DFT results

| formula | symmetry | case | method | highest power factor over relaxation time (with a coefficient of at least 100 microvolt per K, 300 K) [×10¹⁰ W/(m K² s)] |
|---|---|---|---|---|
| BiGaS3 | Ama2, orthorhombic | free carriers (electrons) | r2SCAN with spin–orbit coupling | 2.9 |